Calculated properties

r2SCAN+rVV10 shifted to the HSE06 gap gives C7H12N2O3 [P-1] a refractive index at 589 nm in a direction 14° from the b axis of 1.55, a refractive index (589 nm, 19° from c) of 1.66 and a n(589 nm) at 13° from the a axis of 1.67.

r2SCAN predicts that intermetallic HfZr3Fe4 [P4/mmm, No. 123] has an average Bader volume of Hf of 14.3 Å3, an average Bader volume of Zr of 14.3 Å3 and an average Bader volume of Fe of 17.6 Å3.

r2SCAN predicts that Ti2Co2Ga [Immm] has a 400–700 nm absorption cross section per volume of a sphere in water in the small-particle limit of 10 μm²/μm³ and a 700–1350 nm absorption cross section per volume of a sphere in water in the small-particle limit of 4.2 μm²/μm³.

r2SCAN shifted to the HSE06 gap predicts that Ca2AmNbO6 (calcium americium niobium oxide) [Pc, No. 7] has a refractive index (589 nm, 8° from c) of 2.03, a refractive index n along [010] at λ = 589 nm of 2.03 and a n(589 nm) nearly ⊥ bc of 2.06.

r2SCAN gives Y3AlSi2 (yttrium aluminum silicide) [Pnma, No. 62] an enthalpy of formation of -0.73 eV/atom.

r2SCAN gives the 119Sn Mössbauer spectrum of Cu2CdSnSe2S2 [Fmm2] a Sn Mössbauer isomer shift with respect to CaSnO3 or SnO2 of 1.77 mm/s, a nuclear quadrupole splitting of Sn of -0.17 mm/s, a zz component of the Sn electric-field-gradient tensor in its principal axis system of 2.07 ×10²¹ V/m² and a Sn-site field-gradient asymmetry parameter of 0.19.

r2SCAN+rVV10 gives Rb3KNa2Br6 [C2/m] an average Bader charge of Rb of 0.83 e, an average Bader charge of K of 0.83 e, an average Bader charge of Na of 0.89 e and an average Bader charge of Br of -0.85 e.

r2SCAN gives YMg7 [I4/mmm] a 400–700 nm absorption cross section per volume of a sphere in water in the small-particle limit of 12 μm²/μm³ and a 700–1350 nm absorption cross section per volume of a sphere in water in the small-particle limit of 3.3 μm²/μm³.